Simulation summary

Al8As7Sb [Cm], Pb substituting for Al (site 5 of 8), 1 in 16 by hybrid DFT (HSE06) (remark: doubtful: the k-mesh, or the interpolation on it, may be too coarse) -> theoretical largest Eg near the Fermi energy 0.657 eV, cell spin magnetic moment 0.000 μB, maximum atom-resolved spin moment 0.000 μB